Calculated properties

When the band of the antisymmetric Hf-O stretch of O bonded to C and Hf (mixed with the O-C stretch of CH3 bonded to O; one mode per cell) at the reacting site before the step O-H* + O-Hf(OMe)3* → (O)2Hf(OMe)2* + MeOH (earlier: Hf(OMe)4 monomer binds at O-H and loses OMe as MeOH) on OH-terminated amorphous SiO₂ (4.1 OH nm⁻²) (cell area 1.5 nm²) is calculated with rev-vdW-DF2 (remark: not checked against measurements; one small patch, and a learned potential made the glass; less sure, as it couples to atoms that were held), the surface-normal component of the infrared intensity per cell is 21 km/mol. When wurtzite-structure AlN containing 4.17 at.% indium and 4.17 at.% gadolinium relative to total cations (zero stress, single Al₄₄In₂Gd₂N₄₈ SQS, lowest-energy unconstrained switching path found, 48 f.u. reversed) is calculated with DFT-r2SCAN (remark: not checked against measurements), the ΔEsw (switching barrier) is 79.2 meV per formula unit. We ran BEEF-vdW on rev-vdW-DF2 geometries on an ordered monolayer of the alcohol C8H18O (R-OH → RO* + ½ H2, R = octyl) on uncoated RuAl(110) substrate (packing density 3.19 molecules/nm², 2 per supercell) (remark: not checked against measurements; r2SCAN+rVV10's magnetism here may be an artefact) and found that its reaction energy per molecule relative to the uncoated surface and gas-phase molecules (negative = favorable) is -1.21 eV and its WF of the uncoated surface is 4.91 eV. When Ti on Hf's site next to Zr on Hf's site in monoclinic HfO2 [P21/c] (charge -2, spin 1, about C1 symmetry, nucleus: Zr with 7 O at 1.96 to 2.31 Å, part of the defect, 3.91 Å from the atom with the most spin) is calculated with r2SCAN on HSE06 geometries (remark: hardly checked against measurements for such a metal; the isotropic part lacks core polarization; in a test radical the isotropic part was over 25% off the all-electron value), the axial hyperfine parameter b of ⁹¹Zr (defined by A∥ = a + 2b) is 0.59 MHz. When polar orthorhombic (Pca21) Hf0.25Zr0.75O2 with Al on 6.25% of the cation sites and compensating vacancies on 1.56% of the O sites (stress-free, one quasi-random Zr23Hf7Al2O63 cell, uniform polarization reversal through the tetragonal structure) is calculated with DFT-PBEsol (remark: not checked against measurements), the ΔEsw (switching barrier) is 37.9 meV per formula unit, the ΔE(reversed − initial), same dopant site occupancy is 33.6 meV per formula unit and the half of the polarisation reversal 2P_s along the c-axis is 42.7 μC/cm². We ran r2SCAN molecular dynamics on the recoil ejection of HCl from the surface of amorphous Al₂O₃ bearing OH, reconstructed and then loaded with 7.2 HCl per square nanometre (single trajectory, 0.3336 eV kick to the whole HCl along the outward normal, not covalently bound, Cl topmost, 1.11 nm² surface cell at 0 K) (remark: may be off, as the trajectory didn't conserve energy well; a learned potential made the glass) and found that its kinetic energy of HCl along the surface normal at t = 40.3 fs is 0.28 eV, its kinetic energy of HCl along the surface normal at t = 83.8 fs is 0.21 eV, its kinetic energy of HCl along the surface normal at t = 134.8 fs is 0.16 eV, its kinetic energy of HCl along the surface normal at t = 191.8 fs is 0.13 eV and its kinetic energy of HCl along the surface normal at t = 254.8 fs is 0.11 eV. We ran r2SCAN+rVV10 on antipolar orthorhombic (Pbca) ZrO2 with Al on 12.5% of the cation sites and compensating vacancies on 3.12% of the O sites, with the dopants filling adjacent cation planes in turn, normal to the polar phase's a axis (supercell of Zr₂₈Al₄O₆₂, σij = 0 for all components) (remark: not checked against measurements; the polar phase is strongly distorted) and found that its relative energy with respect to the ferroelectric Pca2_1 phase is 11.7 meV per formula unit. We ran DD-r2SCAN on Ta on Al's site in wurtzite AlN [P63mc] (net spin 1 μB at charge +1 and 2 μB at charge 0) (remark: such values missed their lab check) and found that its emission FWHM at 0 K for electron capture in charge state +1 is 0.50 eV.